- V_O–H complex near the a-Al₂O₃/a-InGaZnO₄ interface, 0.4 Å into the amorphous Al2O3 from interface 2: HSE06 (remark: one site in one model; shallow levels aren't counted; the passivant doesn't stay bonded at the defect; includes a wider rearrangement of the stack) charge state stable throughout the band gap of amorphous InGaZnO₄ 3 e